Calculated properties

crystal & symmetry & system & functional & remark & result & measured \\
\hline
AgCuZn$_2$ & No. 123 & under uniaxial strain of +1.5% in the [110] direction & WC & - & DOS near E$_F$ (about ±0.2 eV) 0.256 states/eV per atom; Fermi-surface average of v$_F$ 12.20 10⁵ m/s & - \\
SnO2 & C2221 & on the lattice of TiO2 & HSEsol & - & calculated direct gap E$_g$,dir 3.607 eV & unstrained SnO2 (P42/mnm): band gap 3.6 eV (0 K) \\
Au$_2$NbS$_6$Ta & No. 26 & - & PBE & - & formation energy -0.6 eV atom⁻¹ & - \\
Sb2P2Se3Te3 & Pm & - & PBE+D3(BJ) & - & calculated electronic band gap 0.0 eV & - \\
CoNi$_2$Pd & No. 123 & - & PET-OMat-S (machine-learned potential) & without LO-TO splitting & ω$_{max}$(Γ) 268 cm-1 & - \\
NiO & - & sheet, -2% biaxial strain in its plane & rigid-ion Morse (force field) & without LO-TO splitting & ω$_{max}$(Γ) 593 cm-1 & - \\
2H-SiC & P63mc & started as wurtzite & vdW-DF-cx & - & calculated direct gap E$_g$,dir 3.881 eV & SiC (cubic, F-43m): smallest direct gap 6.0 eV (300 K) \\
SnGe & Pmma & +1.5% shear strain between [100] and [010] & PBE & - & strain energy 0.426 meV atom⁻¹; shear stress τ 0.297 GPa & - \\
MoSb$_2$W & No. 187 & biaxially strained by +1.6% in the (10-10) plane, cell otherwise fixed & r²SCAN & - & DOS near E$_F$ (about ±0.2 eV) 0.453 states/eV per atom; Fermi-surface average of v$_F$ 5.606 10⁵ m/s & - \\
C$_5$Hf$_2$Ta$_3$ & No. 166 & (0001) in-plane biaxial strain of +2% & r²SCAN & - & calculated electronic band gap 0.0 eV & - \\
GaO$_3$Sc & No. 12 & strained +1.12% in shear between [001] and [010] & PET-OMat-S (machine-learned potential) & - & strain energy 0.285 meV atom⁻¹; shear stress τ 0.640 GPa & - \\
SrCaHf2O6 & P4/mmm & - & PBEsol & doubtful: it includes the strain energy of another functional's geometry & formation energy -3.5 eV atom⁻¹ & - \\